{"formula": "reaction Ti(N(CH3)2)2Cl2* → Ti(CH3NCH2)(N(CH3)2)Cl2* + H* on Si-terminated C54-TiSi2(111) precovered with 13.9 H per nm²", "case": "1.36 nm² cell", "xc": "rev-vdW-DF2", "remark": "the surface itself rearranges; may include a further rebuilding of the surface", "dTS(C-H), breaking bond [Å]": 1.99, "magnitude of the imaginary frequency at the transition state in the rigid-slab approximation [cm^-1]": 97, "net Bader charge of the adsorbate at the transition state [e]": -0.33, "zero-point vibrational energy correction to the forward reaction barrier [eV]": -0.15}
{"formula": "the reaction cyclo[CCHCH2CHCHCHCHCH]* + O* → cyclo[CCCH2CHCHCHCHCH]* + OH* on Rh(100)", "xc": "rev-vdW-DF2", "dTS(C-H), breaking bond [Å]": 1.43, "r(H···O) of the newly forming bond in the transition structure [Å]": 1.20, "magnitude of the imaginary frequency at the transition state in the rigid-slab approximation [cm^-1]": 1447, "net Bader charge of the adsorbate at the transition state [e]": -0.95, "zero-point vibrational energy correction to the forward reaction barrier [eV]": -0.10}